HSEsol run on CoInTi2 [C2/m], (100)-oriented surface, 12.3 Å thick film (remark: doubtful: it includes the strain energy of another functional's geometry) finished: surface energy = 1.86 J/m2